Task: estimate the r2SCAN meta-GGA result for RePt3 (#166).
Answer: formation energy -0.09 eV per atom

Q: What does HSE06 hybrid DFT give for AgZnGaS3 (C2221)?
A: The theoretical band gap is 2.40 eV.